## C12H24N2Se2 (P-1)
r2SCAN+D3(BJ) results
mean electron effective mass: 3.20 m_e